First-principles data

According to DFT (r2SCAN), Sn3GeO8 (Pmmm) has a unit-cell edge length a of 3.133 Å, a length of lattice vector b of 6.595 Å and a lattice parameter c of 6.663 Å.